ThCs2Rb2O4 (space group C2/m, No. 12); mBEEF (remark: doubtful: it includes the strain energy of another functional's geometry); ΔEf -2.2 eV/atom
tin disulfide (space group R-3m, No. 166), +1.6% biaxial strain in the (0001) plane, other dimensions held; HSE06+D3(BJ); calculated band gap 2.0 eV [lab value: SnS2 (P-3m1): band gap 2.2 eV (n-type)]
Cs3Cu3As2 (space group R-3m); DFT (PBEsol); elastic constant C33 43.25 GPa; elastic constant C44 10.00 GPa; maximum zone-centre vibrational frequency of the computational cell 286.5 cm⁻¹; Hill-averaged Poisson ratio 0.341; longitudinal sound velocity vl (polycrystalline) 2.506 km s⁻¹; polycrystalline transverse sound velocity 1.230 km s⁻¹
Sn2PdLa5 (space group I4/mmm, No. 139); LAK (remark: doubtful: it includes the strain energy of another functional's geometry); ΔEf -0.4 eV/atom
Pb3CdS4 (space group Pmmm); GAM; B0 48 GPa
IrFeLaSi2 (space group I-4m2, No. 119); DFT (PBEsol); mean atomic volume 17 Å3/atom
Cu3K3P2 (space group R-3m, No. 166); DFT-LDA; calculated lowest direct band-gap energy E_dir 1.244 eV
AlGa2PAs2 (space group Cm, No. 8); MACE-MPA-0 (machine-learned potential); mean atomic volume 23 Å3/atom